Calculated properties

| compound | symmetry | case | method | remark | result |
|---|---|---|---|---|---|
| GaSe | - | nanosheet, two layers, parallel, Se over Se | vdW-DF-cx | - | calculated band gap 1.7 eV |
| Li2F | P-3m1 | - | PBEsol | - | calculated band gap 0.0 eV |
| ZrCl | - | sheet | r2SCAN+rVV10 | - | energy of formation -1.5 eV/atom |
| Cd3HgS2Te2 | P3m1 | - | LDA | - | volume 29 Å³/atom |
| zinc-blende SiGe | - | 1 + 1 superlattice | GFN1-xTB (tight binding) | - | shear modulus (Hill average) 39.30 GPa; Young's modulus (Hill average) 100.6 GPa |
| TiVCo4Sn2 | P4/nmm | 2 + 2 superlattice | PET-OMat-S (machine-learned potential) | - | bulk modulus 164 GPa |
| Ni2SnBi | P-3m1 | 2 + 2 superlattice | optB88-vdW | doubtful: it includes the strain energy of another functional's geometry | energy of formation -0.1 eV/atom |
| NbWSeSTe2 | P3m1 | 1 + 1 superlattice | PBE | doubtful: it includes the strain energy of another functional's geometry | energy of formation -0.5 eV/atom |